First-principles data

La2MnAlSe6 (Fm-3m) by PET-OMat-S (machine-learned potential) -> lowest ω_opt(Γ) (< 0 if imaginary) -103.2 cm⁻¹
Mn2V3AlS8 (R-3m) by PET-OMat-S (machine-learned potential) -> lowest ω_opt(Γ) (< 0 if imaginary) -177.0 cm⁻¹
Cs₃NaTe₄ (Immm) by PET-OMAD-S (machine-learned potential) -> lowest ω_opt(Γ) (< 0 if imaginary) -35.54 cm⁻¹
C10H18Br2N4S2Sn (P-1), at 3 GPa by PET-OMAD-S+D3(BJ) (machine-learned potential) -> lowest ω_opt(Γ) (< 0 if imaginary) 49.64 cm⁻¹
NbFeAs (P-62m) by r2SCAN meta-GGA (remark: not the ground state; doubtful: it relaxed to a cell whose proportions differ from the given one's by over 8%) -> lowest ω_opt(Γ) (< 0 if imaginary) 96.29 cm⁻¹
MgIr2Ge2 (Pmmn) by DFT (PBEsol) -> lowest ω_opt(Γ) (< 0 if imaginary) 39.60 cm⁻¹
Mn₄Pd₈MgGaBi₂ (C2/m) by MACE-MPA-0 (machine-learned potential) -> lowest ω_opt(Γ) (< 0 if imaginary) 45.79 cm⁻¹
UNiP₂ (P4/nmm) by PET-OMat-S (machine-learned potential) -> lowest ω_opt(Γ) (< 0 if imaginary) 79.96 cm⁻¹
Tl2BaCd2Se4 (C2/m) by r2SCAN meta-GGA -> lowest ω_opt(Γ) (< 0 if imaginary) 13.33 cm⁻¹
Pb2WTiO6 (C2/m) by PET-OMat-S (machine-learned potential) -> lowest ω_opt(Γ) (< 0 if imaginary) -321.0 cm⁻¹
Y₁₂InSn₃ (P4/mmm) by SevenNet-0 (machine-learned potential) -> lowest ω_opt(Γ) (< 0 if imaginary) 26.71 cm⁻¹
Ta₂Co₃Cu (R-3m) by HSE06 hybrid DFT -> lowest ω_opt(Γ) (< 0 if imaginary) -52.27 cm⁻¹
Be₄FeSn (F-43m) by DFT (PBEsol) -> lowest ω_opt(Γ) (< 0 if imaginary) 198.8 cm⁻¹
Cu₂ScAlSe₄ (I-42m) by SevenNet-0 (machine-learned potential) -> lowest ω_opt(Γ) (< 0 if imaginary) 42.12 cm⁻¹
Cs₂Rb₂KCuAs₂ (R-3m) by MACE-MPA-0 (machine-learned potential) -> lowest ω_opt(Γ) (< 0 if imaginary) 19.30 cm⁻¹
La6BiSbO6 (Cm) by MACE-MPA-0 (machine-learned potential) -> lowest ω_opt(Γ) (< 0 if imaginary) 48.01 cm⁻¹
BaAuLiGe₂ (I-4m2) by SevenNet-0 (machine-learned potential) -> lowest ω_opt(Γ) (< 0 if imaginary) 26.19 cm⁻¹
WMoCo6 (P-6m2) by MACE-MPA-0 (machine-learned potential) -> lowest ω_opt(Γ) (< 0 if imaginary) 119.7 cm⁻¹
CaInF₆ (Fm-3m) by DFT (PBEsol) -> lowest ω_opt(Γ) (< 0 if imaginary) 32.11 cm⁻¹
HgMnTe₂ (P3m1) by DFT (PBEsol) (remark: not the ground state) -> lowest ω_opt(Γ) (< 0 if imaginary) 26.04 cm⁻¹, optical reflectivity at a wavelength of 589 nm 36.77 %, refractive index at 589 nm 3.526, 589 nm extinction coefficient 1.349, refractive index at 193 nm 1.488, 193 nm extinction coefficient 1.936
K3Tl2Br5 (I4/mmm) by MACE-MPA-0 (machine-learned potential) -> lowest ω_opt(Γ) (< 0 if imaginary) 12.67 cm⁻¹
MnPt₁₅ (Pm-3m) by SevenNet-l3i5 (machine-learned potential) -> lowest ω_opt(Γ) (< 0 if imaginary) -32.91 cm⁻¹
CO₂ (Pnma), external pressure of 1 GPa by r2SCAN+D3(BJ) -> lowest ω_opt(Γ) (< 0 if imaginary) 53.06 cm⁻¹
GaAlTe₂ (P-6m2) by PET-OMAD-S+D3(BJ) (machine-learned potential) -> lowest ω_opt(Γ) (< 0 if imaginary) 21.34 cm⁻¹